DFT results

| crystal | symmetry | case | theory | result |
|---|---|---|---|---|
| orthorhombic O$_{4}$TiW | Cmmm, No. 65 | under uniaxial strain of +3.6% in the [100] direction | PBE | mean density of states in a window of roughly ±0.2 eV centred on E$_{F}$ 0.643 states/eV per atom; total energy per atom referenced to zero strain 20.24 meV atom⁻¹; uniaxial stress σ (positive in tension) 16.22 GPa |
| tetragonal Ag$_{2}$PbS$_{4}$Zn | I$\bar{4}$2m, No. 121 | ε$_{biax}$ = +2.4% in the (100) plane | PBE | V/N 24.6 A^3/atom |